gas-phase reaction AlF3 → AlF2 + F by a collision-limit estimate on CCSD(T)//PBE0-D3(BJ) with Lindemann falloff (remark: not checked against measurements) → log10(k_max / s⁻¹) at 300 °C in 100 Pa N2, with k_max an upper bound on the rate constant -44.7
gas-phase reaction CH3NHCHCH2 → CH2CHNH + CH3 by a collision-limit estimate on PBE0-D3(BJ) with Lindemann falloff (remark: not checked against measurements) → log10(k_max / s⁻¹) at 300 °C in 100 Pa N2, with k_max an upper bound on the rate constant -8.6
the gas-phase reaction Al(Me-amd)(C2H5)2 → Al(C2H5)2 + Me-amd, Me-amd: N,N'-dimethylacetamidinate by a collision-limit estimate on ωB97M-V//PBE0-D3(BJ) with Lindemann falloff (remark: not checked against measurements) → log10(k_max / s⁻¹) at 300 °C in 100 Pa N2, with k_max an upper bound on the rate constant -26.0
gas-phase reaction HBr → Br + H by a collision-limit estimate on r2SCAN-D4//PBE0-D3(BJ) with Lindemann falloff (remark: not checked against measurements) → log10(k_max / s⁻¹) at 300 °C in 100 Pa N2, with k_max an upper bound on the rate constant -25.7
gas-phase reaction CH3NHCH2CH2N(CH3)CH3 → CH3N(CH2)CH3 + CH3NHCH2 by a collision-limit estimate on ωB97M-V//PBE0-D3(BJ) with Lindemann falloff (remark: not checked against measurements) → log10(k_max / s⁻¹) at 300 °C in 100 Pa N2, with k_max an upper bound on the rate constant -6.3
the gas-phase reaction Al(CH3CH(CH3)O)Cl2 → Al(CH3CHO)Cl2 + CH3 by a collision-limit estimate on PBE0-D3(BJ) with Lindemann falloff (remark: not checked against measurements) → log10(k_max / s⁻¹) at 300 °C in 100 Pa N2, with k_max an upper bound on the rate constant -12.3
gas-phase reaction Al(N(CH3)2)2(EtCp) → Al(cyclo[C(CH2CH2)CHCHCHCH])(N(CH3)2) + HN(CH3)2 by transition-state theory on ωB97M(2)//PBE0-D3(BJ) with Lindemann falloff (remark: the same calculation in ωB97M-V missed its lab check on main-group rates; a bond opens before this saddle, over an unknown barrier) → log10(k_max / s⁻¹) at 300 °C in 100 Pa N2, with k_max an upper bound on the rate constant -2.1
gas-phase reaction Zn(N(CH3)2)(C2H5) → Zn(N(CH3)2) + C2H5 by a collision-limit estimate on ωB97M-V//PBE0-D3(BJ) with Lindemann falloff (remark: not checked against measurements) → log10(k_max / s⁻¹) at 300 °C in 100 Pa N2, with k_max an upper bound on the rate constant -7.5
gas-phase reaction Al(iPr-amd)I2 → Al(iPr-amd)I + I, iPr-amd: N,N'-diisopropylacetamidinate by a collision-limit estimate on r2SCAN-D4//PBE0-D3(BJ) with Lindemann falloff (remark: not checked against measurements) → log10(k_max / s⁻¹) at 300 °C in 100 Pa N2, with k_max an upper bound on the rate constant -14.8
the gas-phase reaction SiHBr3 → SiHBr2 + Br by a collision-limit estimate on ωB97M(2)//PBE0-D3(BJ) with Lindemann falloff (remark: not checked against measurements) → log10(k_max / s⁻¹) at 300 °C in 100 Pa N2, with k_max an upper bound on the rate constant -19.1
gas-phase reaction Al(CH3O)Cl2 → Al(HCHO)Cl2 + H by a collision-limit estimate on CCSD(T)//PBE0-D3(BJ) with Lindemann falloff (remark: not checked against measurements) → log10(k_max / s⁻¹) at 300 °C in 100 Pa N2, with k_max an upper bound on the rate constant -19.1
gas-phase reaction Al(N(CH3)2)2Cl → Al(N(CH3)2)(CH3N)Cl + CH3 by a collision-limit estimate on ωB97M(2)//PBE0-D3(BJ) with Lindemann falloff (remark: not checked against measurements) → log10(k_max / s⁻¹) at 300 °C in 100 Pa N2, with k_max an upper bound on the rate constant -14.0